Simulation summary

PBE predicts that the neutral V_Pd defect in PdPb2 in I4/mcm (24-atom cell, Pb-rich growth conditions) (remark: doubtful: it includes the strain energy of another functional's geometry) has a defect formation energy of 0.04 eV.
HSE06@PBE gives the (0 0 1) ordered Ge0.5Si0.5O2 surface in P-421m (t_film = 11.1 Å) an ionization potential of 7.82 eV.
PBEsol gives Ba3B6Ge2O16 in P-1 an energy of formation of -2.58 eV per atom.
PBEsol predicts that the (100) surface of GeSc2S4 in I-4m2 (7.8 Å film) has a computed smallest direct gap of 1.061 eV.
PBE predicts that Al substituting for Zn in Sr2ZnN2 in I4/mmm (1 in 5) has a computed widest gap near the Fermi level of 0.239 eV and a computed gap between filled and empty levels of 0.000 eV.
PBE predicts that an atomically thin sheet of Hf2ZrS6 in C2/m (2 layers thick) has an ionization potential of 6.60 eV.
r²SCAN gives the (11-20) EuGe2-type BaSi2 surface (t_film = 8.2 Å) (remark: doubtful: it includes the strain energy of another functional's geometry) a surface energy of 0.50 J/m².
PBE gives the (0 1 0) Ga3PSb2 surface in Imm2 (t_film = 6.3 Å) a mean distance to the nearest neighbour of 2.506 Å, a distance between the film's outermost nuclei of 4.769 Å and a shortest distance between two atoms of 2.406 Å.
PET-OMat-S (machine-learned potential) predicts that AlBPN in P3m1 has a volume of 11.6 Å³ per atom.
PBEsol predicts that the (110) surface of ZnO in F-43m (11.3 Å film) has a surface energy of 1.04 J/m².
HSE06@PBE predicts that the (1 1 0) Rb2SiF6 surface in Fm-3m (t_film = 12.2 Å) has a computed band gap of 8.73 eV.
PBEsol gives the (100) surface of Pd2Ni5 in C2/m (4.0 Å film) a surface energy of 2.41 J/m².